1. ScCu2Ge2 (space group I4/mmm): DFT (r2SCAN) absorption of a small sphere in water (400 to 700 nm) 17 μm²/μm³, absorption of a small sphere in water (700 to 1350 nm) 5.3 μm²/μm³
2. Y2Al (space group Pnma): DFT (r2SCAN) unscreened plasma energy of free electrons 2.32 eV, least unscreened plasma energy over polarisations 2.07 eV, lowest plasmon 12.88 eV, plasmonic quality −ε1/ε2 at 633 nm 0.06, sunlight absorbed by an opaque piece 45 %, daylight through a 10 nm film 27 %
3. SrAgMnTe3 (space group P21/m): r²SCAN+rVV10 elastic constant (C11) 38.2 GPa, elastic constant (C12) 27.3 GPa, elastic constant (C13) 34.8 GPa, elastic constant (C22) 72.8 GPa, elastic constant (C23) 34.4 GPa, elastic constant (C33) 62.8 GPa
4. RaFe2(P2O7)2 (space group P-1): r²SCAN+U net magnetic moment 0.00 μB per atom